DFT (r2SCAN) gives Ba3SrSbBr5 in Imm2 a static permittivity of 8.6.